Simulation summary

Crystal  Theory  Remark  Energy change on exchange with a surface atom [eV]
single W adatom on Ta(110) with 0.25 ML Bi substituted into the top layer  r2SCAN+rVV10  a lower site may have been missed; the adatom is metastable, as it's lower once it enters or rearranges the surface; probably depends on the cell's size; the added element's arrangement is assumed  -0.165
single Co adatom on 1 ML pseudomorphic Zn/Cu(100)  r2SCAN+rVV10  the adatom is metastable, as it's lower once it enters or rearranges the surface; the adatom is partly embedded, or the surface buckles under it; probably depends on the cell's size; the added element's arrangement is assumed  -0.522
isolated Si adatom on Al(100)  r2SCAN+rVV10  -  0.565
single Ru adatom on 1 ML pseudomorphic Cu/Pt(111)  r2SCAN+rVV10  the adatom is metastable, as it's lower once it enters or rearranges the surface; it's partly embedded in the top layer; functionals disagree on its spin; the added element's arrangement is assumed  -0.676
W adatom on Ag(2 ML)/W(110), pseudomorphic  r2SCAN+rVV10  a lower site may have been missed; the adatom is metastable, as it's lower once it enters or rearranges the surface; the added element's arrangement is assumed  -1.292